DFT results

According to DFT (LDA), PbSi₅Ge₄C₂ in Cm (remark: doubtful: it includes the strain energy of another functional's geometry) has an enthalpy of mixing ΔH_mix from the Cm end members PbSi₅Ge₆ and PbSi₅C₆ of 244.5 meV atom⁻¹.